Simulation summary

r2SCAN+rVV10 and r2SCAN gives rhombohedral cadmium monosulfide [No. 160] a hole effective mass including the polaron correction of 1.5 mₑ.

r2SCAN+SOC predicts that tetragonal Al3Co4Ti [No. 139] has a m_orb(Co) for M ∥ c of 0.029 Bohr magnetons and a Co orbital magnetic moment (spin quantization axis along a) of 0.029 Bohr magnetons.

r2SCAN gives Y3RhSi3 [Pnma] a total magnetic moment per atom of 0.00 μB per atom.

r2SCAN gives monoclinic Cu2P3O10 [No. 11] an elastic constant C25 of 16.2 GPa.